intermetallic RuIrCu (P4/nmm), (101)-oriented surface, 10.4 Å film
functional: r2SCAN meta-GGA
work function Φ: 4.69 eV

intermetallic Sr2Ir (Fm-3m), (110)-oriented surface, 10.1 Å film
functional: v2-sregTM
work function Φ: 3.00 eV

PuNiC2 (Amm2), (010) surface, 4.5 Å film
functional: DFT (PBEsol)
work function Φ: 3.67 eV

D019 WIr3, (0001)-oriented surface, 8.8 Å film
functional: optB88-vdW
work function Φ: 5.59 eV

MoFe4 (I4/mmm), (001) surface, 14.5 Å film
functional: r2SCAN meta-GGA
work function Φ: 3.83 eV

CaVGe3 (P63/mmc), (11-20) surface, 6.1 Å film
functional: DFT (PBEsol)
work function Φ: 4.58 eV

intermetallic PdNi5 (P-6m2), (11-20)-oriented surface, 6.3 Å film
functional: HSE06 hybrid DFT
work function Φ: 4.39 eV

intermetallic CrPt5 (Cmmm), (010)-oriented surface, 5.8 Å film
functional: r2SCAN meta-GGA
work function Φ: 5.41 eV

intermetallic TaNbW2 (Fm-3m), (110)-oriented surface, 11.3 Å film
functional: DFT-LDA
work function Φ: 4.91 eV

intermetallic Sc3CoZn2 (P4/mmm), (110)-oriented surface, 4.5 Å film
functional: BEEF-vdW
work function Φ: 3.64 eV

Rh3In (Pmmn), (100) surface, 9.0 Å film
functional: HSE06 hybrid DFT
work function Φ: 4.64 eV

RhAl8 (I4/mmm), (110) surface, 11.9 Å film
functional: rev-vdW-DF2
work function Φ: 4.71 eV

intermetallic La3NiCu3 (C2/m), (100)-oriented surface, 10.0 Å film
functional: DFT (PBEsol)
work function Φ: 3.16 eV

intermetallic Y2Pd2Au (P4/mbm), (100)-oriented surface, 14.8 Å film
functional: DFT (PBEsol)
work function Φ: 3.49 eV

Au (Fm-3m), (10-11) surface, 12.1 Å film
functional: DFT (PBEsol)
remark: doubtful
work function Φ: 5.24 eV
expt.: Au (Fm-3m): work function = 5.1 eV (photoelectric)

CaCo2BP (I4mm), (100)-oriented surface, 7.2 Å film
functional: DFT-LDA
work function Φ: 4.37 eV